Simulation summary

PBEsol run on (0001)-oriented Mn3Pt surface [P63/mmc], slab thickness = 5.9 Å (remark: doubtful: it includes the strain energy of another functional's geometry) finished: E_surf = 3.08 J m⁻²
PBE run on (0001)-oriented SnO2 surface [P3221], slab thickness = 8.5 Å finished: E_surf = 0.40 J m⁻²
PET-MAD-S 1.6 (machine-learned potential) run on AlGa5N6 [P31m], (10-10) surface, 4.8 Å film finished: E_surf = 1.98 J m⁻²
PBE run on Al3PAs2 [Cc], (010) surface, 6.0 Å film (remark: doubtful: it includes the strain energy of another functional's geometry) finished: E_surf = 0.86 J m⁻²